DFT results

Crystal  Space group  System  Theory  Remark  Result  expt.
InAsO4  P2_1/c  -  DFT-r2SCAN  -  calculated smallest valence-to-conduction band gap at the same k-point 1.257 eV  -
Ne  Im-3m  under 1.5 GPa pressure  HSE06+D3  -  calculated smallest valence-to-conduction band gap at the same k-point 15.02 eV  Ne (solid, Fm-3m) at ambient pressure: band gap = 21.4 eV (between occupied and unoccupied single-particle bands)
SnPt2S4Se2  P3m1  biaxially strained by -0.75% in the (0001) plane  r2SCANh  -  calculated smallest valence-to-conduction band gap at the same k-point 1.758 eV  -
ZnCu2In2S5  P1  -  v2-sregTM  doubtful: the gap is so narrow that the bands may be crossed or inverted  calculated smallest valence-to-conduction band gap at the same k-point 0.046 eV  -
Al4As3Sb  P-4m2  -  Hartree-Fock  -  calculated smallest valence-to-conduction band gap at the same k-point 6.833 eV  -
PtS  P4_2/mmc  biaxially strained by -0.75% in the (001) plane  HSE06@PBE  -  calculated smallest valence-to-conduction band gap at the same k-point 1.548 eV  unstrained PtS (tetragonal, B17, P42/mmc): optical gap = 0.8 eV (polycrystal)
Cd5Mg2Te7  R3m  -1.6% uniaxial strain along [0001]  DFT (LDA)  -  calculated smallest valence-to-conduction band gap at the same k-point 0.876 eV  -
AgNCO  Cmcm  -  evGW0@r2SCAN  doubtful: the step to a band edge, which was taken from another method's bands, may not hold here  calculated smallest valence-to-conduction band gap at the same k-point 3.972 eV  -
CBrN  Pmmn  biaxially strained by -1.6% in the (010) plane  HSE06+D3  -  calculated smallest valence-to-conduction band gap at the same k-point 6.510 eV; elastic strain energy 1.665 meV/atom; average in-plane normal stress (+ tensile, − compressive) -0.612 GPa  -
Li2SrSe2  P-3m1  -  DFT-HSE06  -  calculated smallest valence-to-conduction band gap at the same k-point 4.116 eV; harmonic average of the effective mass of holes over crystal directions 0.522 m0  -
Cs2PbTe2  Ibam  -  DFT-HSE06  -  calculated smallest valence-to-conduction band gap at the same k-point 2.112 eV  -
Ga5Al3As8  Amm2  -  DFT-HSE06  -  calculated smallest valence-to-conduction band gap at the same k-point 1.863 eV  -
AlB4N3P2  R3m  -  evGW@r2SCAN  -  calculated smallest valence-to-conduction band gap at the same k-point 2.789 eV; median energy of optical transitions 9.197 eV  -
Sr3SiSe  Imma  -  DFT-HSE06  -  calculated smallest valence-to-conduction band gap at the same k-point 0.956 eV  -
alpha-quartz GeO2  -  -2% uniaxial strain parallel to [0001]  DFT-r2SCAN  -  calculated smallest valence-to-conduction band gap at the same k-point 4.151 eV  unstrained GeO2 (hexagonal, quartz type, P3121): band gap = 6.6 eV
CdZnTe2  Pna2_1  uniaxial strain ∥ [001]: -3.6%, transverse dimensions constant  DFT (LDA)  -  calculated smallest valence-to-conduction band gap at the same k-point 0.857 eV  -